Calculated properties

crystal; case; functional; remark; formation energy per atom with respect to bulk metal [eV]
Nb 2-mer on clean Si(100) reconstructed p(2×2) with buckled dimers; most favorable adsorption geometry found, cluster unreacted with the surface; GGA-PBEsol; "the same calculation in r2SCAN+rVV10 missed its lab check; may include a change of the surface itself; rests on an intact structure that is metastable against reacting with the surface"; 1.18